Calculated properties

Calculations on an isolated slab with 6 metal-atom layers built from bulk ferroelectric Pca21 HfO2 in the (100) orientation (polar c axis, coverage of 1 HF per 25 Å² on each face) with r²SCAN+rVV10 (remark: not checked against measurements) yield an out-of-plane distance between metal-ion layers 1 and 2, numbered from each free surface and averaged over the two of 2.620 Å, an out-of-plane distance between metal-ion layers 2 and 3, numbered from each free surface and averaged over the two of 2.620 Å and an out-of-plane distance between metal-ion layers 3 and 4, numbered from each free surface and averaged over the two of 2.618 Å.
With RPBE, we obtain for substitutional Al on the Sc sublattice paired with a single Sc vacancy in intermetallic ScAl (space group Pm-3m, cubic) (remark: not checked against measurements) a complex binding energy for Sc vacancy and Al on Sc's site (energy cost of separating the pair) of 0.22 eV.